Calculated properties

amorphous Si73H27 at 2.288 g/cm³ by r2SCAN+rVV10 (remark: a learned potential made the glass; this method failed its lab check; its conductivities tend to be low) -> Allen–Feldman thermal conductivity κ_AF at 300 K 0.607 W/(m·K), thermal diffusivity (300 K) 0.326 mm²/s
amorphous TiO2–GeO2–Al2O3 (53.6 mol% TiO2, 37.2 mol% GeO2, 9.3 mol% Al2O3) by r2SCAN+rVV10 (remark: a learned potential made the glass; this method failed its lab check; its conductivities tend to be low) -> Allen–Feldman thermal conductivity κ_AF at 300 K 0.960 W/(m·K), thermal diffusivity (300 K) 0.405 mm²/s
amorphous Si37Te63 by r2SCAN+rVV10 (remark: a learned potential made the glass; this method failed its lab check; its conductivities tend to be low) -> Allen–Feldman thermal conductivity κ_AF at 300 K 0.122 W/(m·K), thermal diffusivity (300 K) 0.112 mm²/s
amorphous B53C26H16Si5 (2.004 g/cc) by r2SCAN+rVV10 (remark: a learned potential made the glass; this method failed its lab check; its conductivities tend to be low) -> Allen–Feldman thermal conductivity κ_AF at 300 K 1.11 W/(m·K), thermal diffusivity (300 K) 0.509 mm²/s
amorphous Te51Sb49 by r2SCAN+rVV10 (remark: a learned potential made the glass; this method failed its lab check; its conductivities tend to be low) -> Allen–Feldman thermal conductivity κ_AF at 300 K 0.166 W/(m·K), thermal diffusivity (300 K) 0.143 mm²/s
amorphous Te62Ga26Ge12 by r2SCAN+rVV10 (remark: a learned potential made the glass; this method failed its lab check; its conductivities tend to be low) -> Allen–Feldman thermal conductivity κ_AF at 300 K 0.143 W/(m·K), thermal diffusivity (300 K) 0.118 mm²/s
amorphous Te60S32Ge8 by r2SCAN+rVV10 (remark: a learned potential made the glass; this method failed its lab check; its conductivities tend to be low) -> Allen–Feldman thermal conductivity κ_AF at 300 K 0.137 W/(m·K), thermal diffusivity (300 K) 0.114 mm²/s
amorphous Nb2O5–Al2O3–TiO2–GeO2 (23.9 mol% Nb2O5, 21 mol% Al2O3, 29 mol% TiO2, 26.1 mol% GeO2) by r2SCAN+rVV10 (remark: a learned potential made the glass; this method failed its lab check; its conductivities tend to be low) -> Allen–Feldman thermal conductivity κ_AF at 300 K 0.912 W/(m·K), thermal diffusivity (300 K) 0.394 mm²/s
amorphous Ge22Se53Te25 by r2SCAN+rVV10 (remark: a learned potential made the glass; this method failed its lab check; its conductivities tend to be low) -> Allen–Feldman thermal conductivity κ_AF at 300 K 0.127 W/(m·K), thermal diffusivity (300 K) 0.104 mm²/s
amorphous HfO2–Al2O3 (73.4 mol% HfO2, 26.6 mol% Al2O3) by r2SCAN+rVV10 (remark: a learned potential made the glass; this method failed its lab check; its conductivities tend to be low) -> Allen–Feldman thermal conductivity κ_AF at 300 K 0.898 W/(m·K), thermal diffusivity (300 K) 0.345 mm²/s
amorphous C62H8N16Si14 (2.370 g/cc) by r2SCAN+rVV10 (remark: a learned potential made the glass; this method failed its lab check; its conductivities tend to be low) -> Allen–Feldman thermal conductivity κ_AF at 300 K 1.23 W/(m·K), thermal diffusivity (300 K) 0.664 mm²/s
amorphous Ge47Te27Se26 by r2SCAN+rVV10 (remark: a learned potential made the glass; this method failed its lab check; its conductivities tend to be low) -> Allen–Feldman thermal conductivity κ_AF at 300 K 0.172 W/(m·K), thermal diffusivity (300 K) 0.125 mm²/s
amorphous Ge5S71Se24 by r2SCAN+rVV10 (remark: a learned potential made the glass; this method failed its lab check; its conductivities tend to be low) -> Allen–Feldman thermal conductivity κ_AF at 300 K 0.135 W/(m·K), thermal diffusivity (300 K) 0.104 mm²/s
amorphous H43Si57 (1.873 g/cc) by r2SCAN+rVV10 (remark: a learned potential made the glass; this method failed its lab check; its conductivities tend to be low) -> Allen–Feldman thermal conductivity κ_AF at 300 K 0.463 W/(m·K), thermal diffusivity (300 K) 0.269 mm²/s
amorphous Se40Sb35Ge25 by r2SCAN+rVV10 (remark: a learned potential made the glass; this method failed its lab check; its conductivities tend to be low) -> Allen–Feldman thermal conductivity κ_AF at 300 K 0.163 W/(m·K), thermal diffusivity (300 K) 0.120 mm²/s
amorphous SiO2–SnO2–Ga2O3–In2O3 (38.2 mol% SiO2, 34.4 mol% SnO2, 14.6 mol% Ga2O3, 12.7 mol% In2O3) by r2SCAN+rVV10 (remark: a learned potential made the glass; this method failed its lab check; its conductivities tend to be low) -> Allen–Feldman thermal conductivity κ_AF at 300 K 0.676 W/(m·K), thermal diffusivity (300 K) 0.294 mm²/s
amorphous TiO2–La2O3 (75.8 mol% TiO2, 24.2 mol% La2O3) by r2SCAN+rVV10 (remark: a learned potential made the glass; this method failed its lab check; its conductivities tend to be low) -> Allen–Feldman thermal conductivity κ_AF at 300 K 0.861 W/(m·K), thermal diffusivity (300 K) 0.357 mm²/s
amorphous Si39Bi33Pb28 oxide by r2SCAN+rVV10 (remark: a learned potential made the glass; this method failed its lab check; its conductivities tend to be low) -> Allen–Feldman thermal conductivity κ_AF at 300 K 0.411 W/(m·K), thermal diffusivity (300 K) 0.220 mm²/s
amorphous SiO2-Al2O3-Na2O (molar ratio 87:8.5:4.5) by r2SCAN+rVV10 (remark: a learned potential made the glass; the cells have voids; this method failed its lab check; its conductivities tend to be low) -> Allen–Feldman thermal conductivity κ_AF at 300 K 0.871 W/(m·K), thermal diffusivity (300 K) 0.502 mm²/s
amorphous In2O3–SnO2–SiO2 (42.9 mol% In2O3, 34.3 mol% SnO2, 22.9 mol% SiO2) by r2SCAN+rVV10 (remark: a learned potential made the glass; this method failed its lab check; its conductivities tend to be low) -> Allen–Feldman thermal conductivity κ_AF at 300 K 0.682 W/(m·K), thermal diffusivity (300 K) 0.287 mm²/s
amorphous ZnO–GeO2–WO3–Al2O3 (51.3 mol% ZnO, 25.6 mol% GeO2, 20.5 mol% WO3, 2.6 mol% Al2O3) by r2SCAN+rVV10 (remark: a learned potential made the glass; this method failed its lab check; its conductivities tend to be low) -> Allen–Feldman thermal conductivity κ_AF at 300 K 0.601 W/(m·K), thermal diffusivity (300 K) 0.261 mm²/s
amorphous Se85Te10Ge5 by r2SCAN+rVV10 (remark: a learned potential made the glass; this method failed its lab check; its conductivities tend to be low) -> Allen–Feldman thermal conductivity κ_AF at 300 K 0.128 W/(m·K), thermal diffusivity (300 K) 0.102 mm²/s
amorphous GeO2-SiO2-La2O3 (molar ratio 87.2:10.3:2.6) by r2SCAN+rVV10 (remark: a learned potential made the glass; this method failed its lab check; its conductivities tend to be low) -> Allen–Feldman thermal conductivity κ_AF at 300 K 0.604 W/(m·K), thermal diffusivity (300 K) 0.315 mm²/s
amorphous Si0.65La0.35O0.86N0.65 by r2SCAN+rVV10 (remark: a learned potential made the glass; this method failed its lab check; its conductivities tend to be low) -> Allen–Feldman thermal conductivity κ_AF at 300 K 0.705 W/(m·K), thermal diffusivity (300 K) 0.356 mm²/s
amorphous S63Se24P13 by r2SCAN+rVV10 (remark: a learned potential made the glass; this method failed its lab check; its conductivities tend to be low) -> Allen–Feldman thermal conductivity κ_AF at 300 K 0.139 W/(m·K), thermal diffusivity (300 K) 0.106 mm²/s
amorphous B49H30N21 (2.651 g/cc) by r2SCAN+rVV10 (remark: a learned potential made the glass; the glass is under strong stress; this method failed its lab check; its conductivities tend to be low) -> Allen–Feldman thermal conductivity κ_AF at 300 K 1.78 W/(m·K), thermal diffusivity (300 K) 0.707 mm²/s
amorphous SiO2–BaO (63 mol% SiO2, 37 mol% BaO) by r2SCAN+rVV10 (remark: a learned potential made the glass; this method failed its lab check; its conductivities tend to be low) -> Allen–Feldman thermal conductivity κ_AF at 300 K 0.516 W/(m·K), thermal diffusivity (300 K) 0.289 mm²/s
amorphous (SiO2)0.575(CaO)0.183(MgO)0.099(Na2O)0.11(Li2O)0.033 by r2SCAN+rVV10 (remark: a learned potential made the glass; this method failed its lab check; its conductivities tend to be low) -> Allen–Feldman thermal conductivity κ_AF at 300 K 0.831 W/(m·K), thermal diffusivity (300 K) 0.405 mm²/s
amorphous SnO2–In2O3–WO3 (64.2 mol% SnO2, 25.8 mol% In2O3, 10.1 mol% WO3) by r2SCAN+rVV10 (remark: a learned potential made the glass; this method failed its lab check; its conductivities tend to be low) -> Allen–Feldman thermal conductivity κ_AF at 300 K 0.739 W/(m·K), thermal diffusivity (300 K) 0.307 mm²/s
amorphous C10H19N11Si60 (2.290 g/cc) by r2SCAN+rVV10 (remark: a learned potential made the glass; the alloy has partly unmixed; this method failed its lab check; its conductivities tend to be low) -> Allen–Feldman thermal conductivity κ_AF at 300 K 0.673 W/(m·K), thermal diffusivity (300 K) 0.372 mm²/s
amorphous Si55B23Al22 oxide by r2SCAN+rVV10 (remark: a learned potential made the glass; the cells have voids; this method failed its lab check; its conductivities tend to be low) -> Allen–Feldman thermal conductivity κ_AF at 300 K 0.820 W/(m·K), thermal diffusivity (300 K) 0.481 mm²/s
amorphous Hf51Si38Al11 oxide by r2SCAN+rVV10 (remark: a learned potential made the glass; this method failed its lab check; its conductivities tend to be low) -> Allen–Feldman thermal conductivity κ_AF at 300 K 0.679 W/(m·K), thermal diffusivity (300 K) 0.307 mm²/s